Computed values

Q: What does HSE03+SOC give for TiW2N3 (space group R32)?
A: The DOS near E<sub>F</sub> (about ±0.4 eV) is 0.278 states/eV per atom.

Task: estimate the MS1 result for MgZnGeO4 (space group Cmc21).
Answer: atomic volume 9.7 Å³ per atom

Task: estimate the BLYP result for Cu2CdSnSe2S2 (space group Fmm2).
Answer: polycrystalline shear modulus in the Voigt-Reuss-Hill approximation 20.18 GPa, Hill-averaged Young's modulus 53.02 GPa, Γ-point frequency of the computational cell's topmost phonon branch 264.9 cm-1, E<sub>mix</sub> (ref. Cu<sub>2</sub>CdSnSe<sub>4</sub> and Cu<sub>2</sub>CdSnS<sub>4</sub>, both I-42m) 5.133 meV/atom, Poisson's ratio from the Hill-averaged bulk and shear moduli 0.314 and polycrystalline longitudinal sound velocity 3.974 km/s

Task: estimate the vdW-DF2 result for Al<sub>3</sub>RhSc<sub>3</sub>Si<sub>2</sub> (space group No. 189).
Answer: atomic volume 17.8 Å³ per atom

Q: What does r2SCAN give for TlInSeBr6 (space group I-4)?
A: The atomic volume is 31.6 Å³ per atom.

Task: estimate the PBEsol result for PdCs<sub>2</sub>S<sub>2</sub> (space group No. 71) (remark: without LO-TO splitting).
Answer: highest phonon wavenumber at q = 0 (without LO–TO splitting) 315 cm-1

Task: estimate the TM result for monoclinic La₃Y₂LuSb₃Bi₃ (space group Cm, #8) (remark: doubtful: it includes the strain energy of another functional's geometry).
Answer: E<sub>mix</sub> (ref. LaYSbBi and LaLuSbBi, both R3m) 0.933 meV/atom

Task: estimate the PBEsol+SOC result for Co<sub>5</sub>MnP (space group No. 123).
Answer: net spin moment 0.29 μ_B/atom

Q: What does MS-PBEl give for AlMgZr<sub>2</sub> (space group No. 65) (on the lattice of Zr2ZnAl)?
A: The theoretical E<sub>gap</sub> is 0.00 eV.

Q: What does r2SCAN give for SrCa2O3 (space group P-3m1)?
A: The electron effective mass is 0.55 mₑ.

Q: What does PBEsol give for BiAg<sub>5</sub>Ba<sub>2</sub>Se<sub>6</sub> (space group No. 12)?
A: The bulk elastic modulus is 52 GPa.

Task: estimate the HSE06+BSE result for Mg<sub>2</sub>SSe (space group No. 122) (-3% biaxial strain in the (001) plane, other dimensions held).
Answer: refractive index n at 589 nm with electron-hole interaction 2.316

Q: What does optB88-vdW give for SnKBrI<sub>2</sub> (space group No. 11)?
A: The hole effective mass m<sub>h</sub>* harmonically averaged over directions is 1.121 mₑ, the polycrystalline shear modulus in the Voigt-Reuss-Hill approximation is 7.39 GPa, the Hill-averaged Young's modulus is 18.84 GPa and the Poisson's ratio from the Hill-averaged bulk and shear moduli is 0.275.

Q: What does SevenNet-0 (machine-learned potential) give for Mg<sub>3</sub>Ba<sub>2</sub>Si (space group No. 166)?
A: The lowest optical phonon frequency at Γ (imaginary shown as negative) is 66.12 cm-1.

Task: estimate the SevenNet-l3i5 (machine-learned potential) result for InCdCuS<sub>3</sub> (space group No. 8) (remark: without LO-TO splitting).
Answer: highest phonon wavenumber at q = 0 (without LO–TO splitting) 305 cm-1

Task: estimate the PBEsol+D3 result for Zn<sub>5</sub>HgSe<sub>6</sub> (space group No. 21) (remark: doubtful: it includes the strain energy of another functional's geometry).
Answer: E<sub>f</sub> -0.49 eV/atom

Task: estimate the HLE17 result for In<sub>2</sub>CdS<sub>4</sub> (space group No. 121).
Answer: theoretical minimum direct band gap 2.104 eV
As measured, In2CdS4 (Fd-3m) has a smallest direct gap of 2.47 eV (300 K, photovoltaic effect).

Q: What does LDA give for CaCu2SiS4 (space group I-42m)?
A: The E<sub>f</sub> is -1.01 eV/atom.

Q: What does r2SCAN give for NiSrSi (space group No. 129)?
A: The atomic volume is 23.5 Å³ per atom.

Task: estimate the BLYP result for Mo6RuCu (space group Pm-3).
Answer: DOS near E<sub>F</sub> (about ±0.2 eV) 1.101 states/eV per atom

Task: estimate the PBEsol result for TiSe<sub>2</sub> (space group No. 14) (remark: without LO-TO splitting).
Answer: highest phonon wavenumber at q = 0 (without LO–TO splitting) 287 cm-1

Task: estimate the SevenNet-l3i5 (machine-learned potential) result for PbLiNO (space group No. 160).
Answer: lowest optical phonon frequency at Γ (imaginary shown as negative) 96.12 cm-1

Q: What does PBEsol give for Be<sub>2</sub>HgCd<sub>3</sub>Te<sub>6</sub> (space group No. 156)?
A: The lowest optical phonon frequency at Γ (imaginary shown as negative) is 16.96 cm-1.

Task: estimate the PBEsol result for Ta<sub>4</sub>Sr<sub>2</sub>CaBa<sub>5</sub>O<sub>18</sub> (space group No. 174) (remark: doubtful).
Answer: hole effective mass m<sub>h</sub>* harmonically averaged over directions 6.611 mₑ

Q: What does r2SCAN give for Sc<sub>3</sub>Sb<sub>2</sub> (space group No. 166)?
A: The atomic volume is 25.9 Å³ per atom.

Q: What does r2SCAN+rVV10 give for Sn<sub>2</sub>ZrTe<sub>6</sub> (space group No. 162) (remark: doubtful: it relaxed to a cell whose proportions differ from the given one's by over 8%; without LO-TO splitting)?
A: The highest phonon wavenumber at q = 0 (without LO–TO splitting) is 193 cm-1.

Q: What does r2SCAN give for Ni<sub>2</sub>Ir<sub>2</sub>W<sub>3</sub>Mo (space group No. 42)?
A: The atomic volume is 14.0 Å³ per atom.

Task: estimate the PBEsol result for CsRb2KF4 (space group Imm2) (remark: doubtful).
Answer: hole effective mass m<sub>h</sub>* harmonically averaged over directions 3.245 mₑ

Q: What does HSE03+SOC give for BaTaO3 (space group Pm-3m) (on the lattice of BaScO3)?
A: The theoretical E<sub>gap</sub> is 0.00 eV.

Q: What does SOGGA give for Cd<sub>2</sub>Ba<sub>2</sub>O<sub>2</sub>SeTe (space group No. 156)?
A: The hole effective mass m<sub>h</sub>* harmonically averaged over directions is 0.334 mₑ.

Task: estimate the PET-OMAD-S (machine-learned potential) result for SnGe<sub>5</sub>C<sub>2</sub> (space group No. 35).
Answer: E<sub>f</sub> 0.53 eV/atom

Q: What does PBEsol give for Ga<sub>3</sub>AgLi<sub>2</sub>O<sub>6</sub> (space group No. 12) (remark: doubtful)?
A: The hole effective mass m<sub>h</sub>* harmonically averaged over directions is 1.610 mₑ.